aminated monoclinic HfO2(001), with 3.8 bridging NH2 and 3.8 bridging OH per nm², after adding 3.8 HF per nm², one impact of a neutral 25 eV Ar atom, normal incidence aimed 0.12 Å from F and 1.94 Å from Hf, these being 0.3 Å above and 0.8 Å below the top respectively, slab at 0 K, at F_max on the projectile / RPBE on r²SCAN geometries (remark: not checked against measurements; one trajectory, not a mean) / potential energy U, with U = 0 for the slab at rest and the projectile infinitely far away: 9.70 eV
Ru(10-10) with 1.1 Cl per nm² on its terrace, etch step *RuCl + *Cl → RuCl2(g) (the Ru is an adatom, and takes Cl from the terrace), 0.92 nm² cell / r²SCAN+rVV10 (remark: not checked against measurements; r2SCAN+rVV10's magnetism here may be an artefact) / energy change of the surface reaction up to the adsorbed products, without desorption: 0.29 eV / energy of reaction forming the adsorbed product, lowest-energy structure found: -0.05 eV
gaseous ZnCl2(C2H4), name: dichloro(ethylene)zinc / binary-encounter-Bethe (BEB) theory on Hartree-Fock orbitals with an ωB97M-V threshold (remark: this method missed its lab check) / maximum total ionisation cross section by electron impact: 13.5 Å²
4H-SiC in P63mc, P on C's site next to a vacancy of C, on the quasi-cubic site of C and the quasi-cubic site of C, net spin 0 μB at charge +3 and 1 μB at charge +2 / DD-r²SCAN (remark: the pair isn't bound at some charges; such values missed their lab check) / free-to-bound emission linewidth at 0 K (electron capture in charge state +3): 0.38 eV
orthorhombic Pca2₁ ZrO2 with Ce on 12.5% of cation sites, the dopants ordered in consecutive neighbouring cation planes perpendicular to the polar phase's a axis, Zr28Ce4O64 supercell, zero stress / r2SCAN meta-GGA (remark: not checked against measurements) / mean electronic dielectric constant: 5.29
AlN in P63mc, cleavage through a sheet of Zn on Al sites in the (10-10) plane, wurtzite structure, 1.62 Zn per nm² or 1 per 4 primitive cells of the plane, neutral cell, cut between atomic planes 1.79 Å apart, with Al and N outermost on both sides / r2SCAN meta-GGA (remark: not checked against measurements) / W_sep(with Zn) − W_sep(pure) per Zn atom for rigid cleavage: -1.71 eV / peak tensile stress in unrelaxed cleavage: 42.0 GPa / relative change in peak traction with respect to the pure crystal: -5.6 %
a-InGaO (In:Ga = 1:2), O atom (bonded to 3 Ga; 2.77 Å from the defect) at interstitial H (charge -1; as H on metal; nearest metals Ga at 1.6 Å, In at 2.5 Å, Ga at 2.7 Å, Ga at 2.8 Å and In at 3.5 Å) / HSE06 on r²SCAN geometries (remark: such values missed their lab check; a learned potential made the glass; usually not the lowest form at this charge; includes a lasting rearrangement of the glass) / ¹⁷O quadrupole coupling C_Q (eQV_zz/h): 5.32 MHz
anatase TiO2 with 2 Nd for Ti and 1 O vacancy in 16 formula units, lowest arrangement found, stress-free, space group P1, the ideal anatase cell's axes a ≤ b, single domain at 0 K and fixed strain / DFT (PBEsol) (remark: the same calculation in r2SCAN+rVV10 missed its lab check; the anatase cell is partly reconstructed; functionals give different space groups; the cell is polar, so this may be a frozen ferroelectric's response) / average static permittivity ⟨εs⟩: 43.4 / static k-value in the a direction: 62.2 / b-axis static k value: 42.3
α-cristobalite SiO2(101) with 4.9 single silanols per nm², reaction O-Zr(NEtMe)3* + H2O + H2O → O-Zr(NEtMe)2(OH)* + HNEtMe + H2O (co-reactant's ligand exchange; following O-H* + Zr(NEtMe)4 → O-Zr(NEtMe)3* + HNEtMe; the grafted Zr is bonded to one O and one OH of the surface), 1.63 nm² cell / rev-vdW-DF2//r²SCAN+rVV10 (remark: not checked against measurements) / coadsorption energy of the two molecules before reaction (negative when bound): -1.29 eV / reaction energy ΔE at the best site sampled, with reactants and products at infinite separation: -0.59 eV
RuF5 on Ru/Si-terminated CsCl-type RuSi(110) precovered with 14.4 Si atoms per square nanometre, supercell area of 0.97 nm² / RPBE//rev-vdW-DF2 (remark: the same calculation in rev-vdW-DF2 missed its lab check on clean surfaces; an adsorbed state may be short-lived; it may split as it lands) / binding energy to the surface (negative if bound): -3.97 eV
ordered Mg0.5Zn0.5O in Pmc21, no. 26, C(Mg), ordered alloy, elemental reference states for all atomic chemical potentials / HSE06 hybrid DFT (remark: not checked against measurements) / formation energy ΔEf with the Fermi level at the center of the bandgap: 4.78 eV / favoured charge state with the Fermi energy at the middle of the band gap: 2 e / charge-state +2 formation energy (EF at the VB maximum): 0.91 eV
V_O near the SiO2/4H-SiC(1-100) interface, 5.5 Å into the amorphous SiO2 from interface 1, at a site bonded to 2 Si, Fermi level at the VBM of 4H-SiC, against O2 molecules / HISS (remark: one site in one model; not checked against measurements) / defect formation energy E_f for q = +2: 4.77 eV / defect formation energy E_f for q = +1: 5.92 eV / defect formation energy E_f for q = 0: 6.54 eV
oxygen vacancy in amorphous In–Zn–O (In:Zn = 5:1), 174-atom cell, configuration 6 / HISS + transition-state theory with r²SCAN prefactors (remark: a learned potential made the glass; not checked against measurements) / log10 diffusion coefficient (cm²/s) of the defect with charge +2 at T = 100 °C: -20.6
the gas-phase ligand exchange Ga(CH3)3 + BBr3 → Ga(CH3)2Br + BBr2CH3 / transition-state theory with Eckart tunneling on ωB97M-V//ωB97X-D3(BJ) (remark: not checked against measurements) / log10 of the reaction efficiency k/k_coll at 100 °C in the high-pressure limit: -8.5 / log10 of the reaction efficiency k/k_coll at 200 °C in the high-pressure limit: -7.9 / log10 of the reaction efficiency k/k_coll at 300 °C in the high-pressure limit: -7.4 / log10 of the reaction efficiency k/k_coll at 400 °C in the high-pressure limit: -7.1
polar orthorhombic (Pca21) ZrO2 with Mg on 3.12% of the cation sites, compensating vacancies on 1.56% of the O sites and uncompensated vacancies on 3.12% of the O sites, stress-free, one quasi-random Zr31MgO61 cell, uniform polarization reversal with oxygen crossing the cation planes, through Pbcm / DFT (PBEsol) (remark: not checked against measurements) / polarisation switching barrier: 120.1 meV per formula unit / energy of the switched state relative to the initial state, with the dopant sites unchanged: 14.1 meV per formula unit / Ps along c (ΔP/2): 65.7 μC/cm2
orthorhombic (Pca2_1) HfO2(001) ferroelectric capacitor with Ti-terminated TiN(111) electrodes at zero bias, 8 cation planes thick, rock-salt TiN strained to fit the film, abrupt single-domain model, polarization counted from cubic fluorite, with 1/2 O added and 1/2 H added for each outermost cation at its top interface, polarized away from the top interface, planes counted from the interface that the polarization points away from / r²SCAN+rVV10 (remark: not checked against measurements) / cation ⟨q_Bader⟩ in cation layer 7: 2.64 e / cation ⟨q_Bader⟩ in cation layer 8: 1.89 e
La,Ti-codoped polar orthorhombic (Pca2_1) Hf0.5Zr0.5O2 with La on 12.5% and Ti on 6.25% of the cation sites and compensating vacancies on 3.12% of the O sites, zero external stress, one Hf13Zr13La4Ti2O62 SQS supercell, one domain, index 1 for the long axis and 3 for the polar axis, pointing along P relative to fluorite / DFT (PBEsol) (remark: not checked against measurements) / C44: 60 GPa / C55: 50 GPa / C66: 77 GPa
a-InZnO (In:Zn = 1:1), O atom (neighbours Zn at 1.95 Å (which has 4 O), Zn at 2.00 Å (4 O), Zn at 2.02 Å (4 O), In at 2.13 Å (5 O)), no defects, quench #7, broadening = 1 eV, energy calibrated to expt. ZnO peak / r²SCAN with half a core hole (remark: not checked against measurements; a learned potential made the glass) / O K-edge XAS peak cross-section (1st of 4 peaks): 1.07 Mb / cross section at the 2nd of 4 maxima in the O K-edge NEXAFS: 0.96 Mb / maximum cross-section of the 3rd of 4 peaks in the O K-edge absorption spectrum: 0.97 Mb / O K-edge XAS peak cross-section (peak 4 of 4): 0.52 Mb
β-Ga2O3 in C2/m, Te on O's site, charge +2, on the O site with 3 Ga at 1.84 to 1.94 Å, atom: O with 2 Ga at 1.93 to 2.08 Å and 1 Te at 2.04 Å, 2.0 Å from the defect / r2SCAN meta-GGA / O Bader charge q (ground state): -1.20 e / Δq_Bader(O) relative to the pristine bulk: 0.10 e
corundum (aluminium oxide), nearest-neighbor Ca(Al)–Cl(O) pair, charge +2, spin 1, about C1 symmetry, nucleus: O with 4 Al at 1.87 to 2.24 Å and 1 O at 2.11 Å, with the most spin / r²SCAN on HSE06 geometries (remark: in a test radical the isotropic part was over 25% off the all-electron value) / isotropic ¹⁷O hyperfine constant A_iso: -42.7 MHz / A_dip(¹⁷O) (A∥ = A_iso + 2A_dip): -42.4 MHz
a-In2O3, O atom (bonded to 4 In; 3.44 Å from the defect) at interstitial H (charge -1; as a hydroxyl; nearest metals In at 2.6 Å, In at 2.7 Å, In at 2.8 Å, In at 2.8 Å and In at 2.9 Å) / r2SCAN meta-GGA (remark: such values missed their lab check; a learned potential made the glass; metals trap two of the electrons, and in HSE06 such forms are almost never as stable as charge +1; includes a lasting rearrangement of the glass) / ¹⁷O quadrupole coupling C_Q (eQV_zz/h): -3.44 MHz / electric field gradient asymmetry parameter: 0.55
substitutional N on the O site near the interface of Al2O3 on Al0.25Ga0.75N(0001), 0.7 Å into the amorphous Al2O3 from interface 1, the Ga face, (0001), of Al0.25Ga0.75N against Al2O3, at a site bonded to 2 Al + 1 Ga, Fermi level at the VBM of Al0.25Ga0.75N, against N2 molecules and O2 molecules / r2SCAN meta-GGA (remark: one site in one model; a lower electronic state wasn't relaxed; not checked against measurements) / defect formation energy E_f for q = +3: 4.69 eV
hexagonal GaN (P63mc) with Cl substituting for 6.25% of the N atoms (2.7×10²¹ cm⁻³), periodic dopants in charge state q = 0, undoped lattice parameters from r2SCAN / r2SCAN meta-GGA (remark: not checked against measurements; the structure may be peculiar to so small a cell) / average linear lattice expansion if the cell were free to relax: 1.627 % / strain along the c axis if the cell were allowed to relax: 2.045 % / eigenstrain perpendicular to the c axis: 1.419 % / linear lattice strain per unit dopant concentration: 5.93 Å^3 / computed strain-induced band-gap shift (dopant lattice strain only): -0.348 eV
thermal ALD of Ir on Ir(100) from Ir(cod)Cp, then O3, doses: 10 Pa for 2 s then 100 Pa for 10 s, with 5 s purges, cod: 1,5-cyclooctadiene / a mean-field microkinetic model on rev-vdW-DF2 (worse than guessing on published processes) (remark: this model missed its lab check; the model has no sink for the precursor's carbon, so any that stays limits growth; no sign that the precursor is stable; rests on which adsorbates are assumed to crowd each other; the precursor may go on decomposing, so the real window may end far lower; the film may be impure; near this end, the outcome rests on a by-product's vapour pressure, which is very unsure) / high-temperature end of the ALD window for a scan from 50 to 400 °C: 350 °C
m-zirconium oxide, Te(O), charge -1, spin 1/2, on the O site with 3 Zr at a mean 2.09 Å, about C1 symmetry, nucleus: Zr with 7 O at 2.04 to 2.39 Å and 1 Te at 3.41 Å, 4.12 Å from the atom with the most spin / DD-PBE0 on HSE06 geometries / atomic spin population (Voronoi partitioning): 0.025 electrons
cubic yttrium(III) oxide, Bi(Y), at the Y site with 6 O neighbors (average distance 2.28 Å), spin moment 1 μB in the -3 charge state and 0 μB in the -4 charge state / DD-r²SCAN (remark: one charge is never the lowest (negative U); it has rearranged away from the named sites; the same atoms are lower as another defect; the host also self-traps holes; such values missed their lab check) / emission FWHM at 0 K for hole capture in charge state -4: 0.46 eV
otherwise clean germanium (001)-(2×1) surface, reaction SiHCl2* → SiHCl* + Cl* (decomposition of an adsorbed fragment; the group's Cl moves to a surface Ge atom that is bonded to its site, and its Si atom bonds to a surface Ge atom that is bonded to its site) at neighbouring atoms of two dimers in one row (Ge-SiHCl2 and Ge-H), 2.56 nm² supercell / RPBE//r²SCAN+rVV10 (remark: not checked against measurements; the reference surface relaxed to a lower form) / reaction energy for forming the product at the most favourable site found: 0.44 eV
hexagonal La2O3 in P-3m1, Zr on La's site next to interstitial O, charge +2, spin 1/2, about C1 symmetry, nucleus: O with 4 La at 2.36 to 2.45 Å, 3.78 Å from the atom with the most spin / r²SCAN on HSE06 geometries / ¹⁷O quadrupolar coupling constant CQ: -0.54 MHz / atomic spin population (Voronoi partitioning): 0.028 electrons
single Re atom on freestanding 1H-WS2 monolayer with two adjacent S column vacancies (four S atoms missing) / HSE06+rVV10 on r²SCAN+rVV10 geometries (remark: the same calculation in r2SCAN+rVV10 missed its lab check; at its deepest site the atom has taken the place of one W, which it pushed off) / binding energy at the most stable site, relative to the free atom (positive = bound): 5.07 eV / energy of the most strongly bound site measured from the adatom state on the pristine sheet: -4.24 eV
Ca on Ga's site near the interface of Si3N4 on the polar faces of GaN, 3.0 Å into the GaN from interface 1, the Ga face, (0001), of GaN against Si3N4 / HSE06 hybrid DFT (remark: one site in one model; shallow levels aren't counted) / lowest-energy charge state with the Fermi level at the GaN valence band edge: 0.00 e / stable defect charge state at EF = EC of GaN: -1 e
atomic Cl on the Si/Ti-terminated C54-TiSi2(131) surface, axis order a < b < c, 1.4 Cl·nm⁻², most stable site / rev-vdW-DF2 / Cl vib. freq. (fixed host, min. of 3 modes): 27 cm-1 / Cl vibrational frequency (second highest of three modes, frozen lattice): 44 cm-1 / Cl vibrational frequency (highest of three modes, frozen lattice): 305 cm-1
surface reaction SiH3Cl_ad → SiH2Cl_ad + H_ad on Si-terminated WSi2(112) (tetragonal phase) in the presence of 12.9 coadsorbed O per nm², supercell area of 1.24 nm² / RPBE//rev-vdW-DF2 (remark: the surface itself rearranges; may include a further rebuilding of the surface) / ETS − E(separately adsorbed products): 1.47 eV / apparent activation barrier, referenced to the gas-phase reactant: 1.67 eV